Simulation summary

r2SCAN run on Fe3Co2Pt3Ni4 [Pmm2, #25], palladium substituting for nickel (next to 4 Fe, 2 Ni and 6 Pt), 1 in 16 finished: N(E) within ~0.4 eV of EF = 0.507 states/eV per atom, spin polarisation near the Fermi level = -41.96 %, net spin magnetic moment per cell = 68.01 μ_B, largest single-site spin moment (m_max) = 3.386 μ_B